{"compound": "FeRh2Ir9", "space_group": "P4/mmm", "method": "DFT-r2SCAN", "DOS at EF [per eV per atom]": 0.88}
{"compound": "RbMgTiF6", "space_group": "Imma, no. 74", "method": "r2SCAN+U", "electron effective mass along the b axis [m₀]": 3.5}
{"compound": "Sr2Pd4Bi3", "space_group": "Cmce", "method": "DFT-r2SCAN", "PDOS(EF) of strontium 4d orbitals per eV per atom of Sr": 0.20, "PDOS(EF) of palladium 4d orbitals per eV per atom of Pd": 0.23, "PDOS(EF) of bismuth 6s orbitals per eV per atom of Bi": 0.044, "PDOS(EF) of bismuth 6p orbitals per eV per atom of Bi": 0.42}
{"compound": "Sc5Hf5Ge6", "space_group": "Amm2, no. 38", "method": "DFT-r2SCAN", "PDOS(EF) of scandium 3d orbitals per eV per atom of Sc": 0.63, "PDOS(EF) of hafnium 5d orbitals per eV per atom of Hf": 0.49, "PDOS(EF) of germanium 4s orbitals per eV per atom of Ge": 0.003, "PDOS(EF) of germanium 4p orbitals per eV per atom of Ge": 0.052}
{"compound": "BaCu2GaSe4", "space_group": "I-42m, no. 121", "method": "DFT-r2SCAN", "PDOS(EF) of barium 5d orbitals per eV per atom of Ba": 0.10, "PDOS(EF) of copper 3d orbitals per eV per atom of Cu": 0.70, "PDOS(EF) of gallium 4s orbitals per eV per atom of Ga": 0.005, "PDOS(EF) of gallium 4p orbitals per eV per atom of Ga": 0.069, "PDOS(EF) of selenium 4p orbitals per eV per atom of Se": 0.54}
{"compound": "SrLa2Co3O9", "space_group": "C2/c, no. 15", "method": "r2SCAN+U", "C11 [GPa]": 235, "C12 [GPa]": 121, "C13 [GPa]": 101, "C22 [GPa]": 225, "C23 [GPa]": 126, "C33 [GPa]": 251}
{"compound": "Sr4Rh3C5", "space_group": "C2/m", "method": "DFT-r2SCAN", "lightness in the CIE L*a*b* color space": 67, "a* (CIELAB colour)": -1, "colour coordinate b*": 1, "chroma in the CIE L*a*b* colour space": 1}
{"compound": "KSr(CO3)2", "space_group": "C2/c, no. 15", "method": "DFT-HSE06", "computed single-spin-channel band gap [eV]": 7.40}
{"compound": "Ru5Rh", "space_group": "Amm2", "method": "DFT-r2SCAN", "resistivity × MFP, worst axis [×10⁻¹⁶ Ω m²]": 9.73}
{"compound": "Y2RhPd", "space_group": "Pmc21", "method": "DFT-r2SCAN", "Im ε_inter at ħω = 0.5 eV": 50, "Im ε_inter at ħω = 0.75 eV": 39, "Im ε_inter at ħω = 1 eV": 35, "Im ε_inter at ħω = 1.25 eV": 31, "Im ε_inter at ħω = 1.5 eV": 24, "Im ε_inter at ħω = 2 eV": 17}
{"compound": "MnIBr4", "space_group": "C2/c", "method": "r2SCAN+U+rVV10", "occupation n_3d per Mn atom": 5.2, "barycentre of the filled part of the Mn 3d band referenced to the Fermi energy [eV]": -3.68, "occupation n_5p per I atom": 4.6, "barycentre of the filled part of the I 5p band referenced to the Fermi energy [eV]": -2.24, "occupation n_4p per Br atom": 5.4, "barycentre of the filled part of the Br 4p band referenced to the Fermi energy [eV]": -2.24}
{"compound": "Ta14NbRh", "space_group": "Cmmm, no. 65", "method": "DFT-r2SCAN", "ε1 at 633 nm": -6.0, "Im(ε) at 633 nm": 16}